DFT results

DFT-r2SCAN predicts that an O atom (bonded to 1 In, 2 Ga and 1 Zn; 3.89 Å from the defect) at interstitial H (charge -1; as a hydroxyl; nearest metals Zn at 2.4 Å, Zn at 2.4 Å, Zn at 2.5 Å, In at 2.7 Å and Ga at 2.8 Å) in amorphous InGaZnO₄ (remark: not checked against measurements; a learned potential made the glass; metals trap two of the electrons, and in HSE06 such forms are almost never as stable as charge +1; includes a lasting rearrangement of the glass; without the cell's charged background, about 0.2 eV higher per unit of positive charge; with the core hole its sign may differ) has an initial-state ΔBE(O 1s) vs. the O mean in the defect-free film of 0.17 eV and an O 1s binding energy shift in the initial-state approximation, relative to the same atom without the defect of -0.35 eV.